Simulation summary

Calculations on an isolated sheet of In1 Te1 in P-6m2, hexagonal (3-layer) with HSE06@PBE yield an ionization potential (IP) of 5.03 eV.